DFT results

Br atom transfer from adsorbed SiBr2N(CH3)2 to the Si-terminated C54-TiSi2(111) surface, leaving SiBrN(CH3)2*
functional: rev-vdW-DF2
Si-Br distance in the transition state (breaking bond): 3.03 Å
magnitude of the transition state's imaginary frequency (rigid slab): 80 cm-1
net Bader charge on the adsorbate in the transition state: -0.84 e
zero-point correction to the forward barrier: -0.02 eV

surface decomposition of SiBrCH3* to SiCH3* + Br* on the Si termination of NbSi2(10-12)
functional: rev-vdW-DF2
remark: the saddle has no imaginary mode on a rigid slab; the surface itself rearranges
Si-Br distance in the transition state (breaking bond): 2.80 Å
net Bader charge on the adsorbate in the transition state: -0.34 e
zero-point correction to the forward barrier: -0.01 eV

bond scission in SiHBr* yielding SiH* + Br* on hexagonal MoSi2(10-11) terminated by Si atoms
functional: rev-vdW-DF2
Si-Br distance in the transition state (breaking bond): 3.01 Å
magnitude of the transition state's imaginary frequency (rigid slab): 84 cm-1
net Bader charge on the adsorbate in the transition state: -0.38 e
zero-point correction to the forward barrier: -0.02 eV